Computed values

With DFT (r2SCAN), we obtain for monoclinic Ca₃NbO₆ (P2₁) a G of 50 GPa and an E-modulus of 130 GPa.
Calculations on tetragonal NiPd₆TlH₂ (P4/mmm) with DFT (PBEsol) yield a G of 52 GPa and an E-modulus of 142 GPa.